First-principles data

crystal, symmetry, method, calculated direct gap E_g^dir [eV]
cristobalite-type BPO4, I-4, hybrid DFT (HSE06), 9.76
orthorhombic In2SnO5, Pnnm, hybrid DFT (HSE06), 2.89